| Formula | Space group | Case | observed | Functional | Remark | Result |
|---|---|---|---|---|---|---|
| CsBiSTe | R3m, #160 | - | - | GGA-PBEsol | - | bulk modulus B 33 GPa |
| Zr5S2Se6Te2 | P3m1 | - | - | rVV10 | without LO-TO splitting | highest-frequency Γ mode without LO–TO splitting 298 cm⁻¹ |
| Mg2Sn2P3As | C2, #5 | (001) plane strained biaxially by +2.25% | - | HISS | - | calculated E_gap 2.1 eV |
| HfRuI6 | P-31m, #162 | (0001) plane strained biaxially by +0.75% | - | HSE06+D3 | - | lattice constant a 7.412 Å; length of lattice vector c 6.464 Å; mass density 5.620 g/cc; average nearest-neighbor distance 2.727 Å; shortest Ru–X distance (X in the first shell) 2.714 Å; longest Ru–X distance (X = first-shell neighbor) 2.714 Å |
| titanium monoaluminide | Cm, #8 | - | TiAl (γ, P4/mmm): formation enthalpy = -75.32 kJ/mol (300 K) | BEEF-vdW | - | ΔEf -0.3 eV per atom |
| LaAu2ZnGa | I-4m2, #119 | - | - | PET-OMat-S (machine-learned potential) | doubtful: it relaxed to a cell whose proportions differ from the given one's by over 8% | elastic tensor component C44 25.91 GPa; Hill-averaged Poisson ratio 0.415; longitudinal wave velocity of the polycrystalline aggregate 3.164 km/s; shear sound speed (polycrystalline) 1.206 km/s; elastic-constant Debye temperature TD 146.4 K |
| NbVAu2 | P4/mmm, #123 | (110) plane strained biaxially by -0.75% | - | r2SCAN meta-GGA | - | lattice constant a 3.957 Å; length of lattice vector c 4.151 Å; mass density 13.75 g/cc; average nearest-neighbor distance 2.772 Å; shortest V–X distance (X in the first shell) 2.772 Å; longest V–X distance (X = first-shell neighbor) 2.867 Å |
| Ga3AlP2Sb2 | P3m1, #156 | - | - | WC | - | volume per atom 25 Å³/atom |
| CaNiRuSi2 | I-4m2 | - | - | GGA-PBEsol | - | lowest zone-centre optic mode frequency (negative when imaginary) 194.2 cm⁻¹ |
| nickel mononitride | F-43m, #216 | - | - | BEEF-vdW | without LO-TO splitting | highest-frequency Γ mode without LO–TO splitting 501 cm⁻¹ |
| TiSn3C4 | P3m1, #156 | - | - | PBEsol on HSE06 bands+SOC | - | μn (directional avg., T = 300 K) 158.5 cm²/Vs; electron mobility perpendicular to the c axis at 300 K 235.6 cm²/Vs; electron mobility along the c axis at 300 K 4.365 cm²/Vs; 300 K hole mobility μp, avg. over crystal directions 99.37 cm²/Vs; mobility of holes parallel to the basal plane at T = 300 K 147.7 cm²/Vs; hole drift mobility μp (∥ c, T = 300 K) 2.685 cm²/Vs |
| Na4CuNCl2 | Immm, #71 | - | - | r2SCAN meta-GGA | without LO-TO splitting | highest-frequency Γ mode without LO–TO splitting 704 cm⁻¹ |
| MgScPdNi | F-43m, #216 | - | - | GGA-PBEsol | - | lowest zone-centre optic mode frequency (negative when imaginary) 116.0 cm⁻¹; total EPC strength λ 0.342; electron mean free path λ (300 K) 7.940 nm |
| MnHg3Se4 | P-42m, #111 | - | - | MACE-MPA-0 (machine-learned potential) | - | ΔEf -0.3 eV per atom |
| Ta2MoCo | P4/mmm, #123 | - | - | EAM (force field) | without LO-TO splitting | highest-frequency Γ mode without LO–TO splitting 211 cm⁻¹ |
| ZrNbTi2N4 | Pmm2, #25 | with the lattice vectors of ZrNbW2N4 | - | DFT-LDA | - | D(E) averaged from about 0.2 eV below to about 0.2 eV above EF 0.517 states/eV per atom |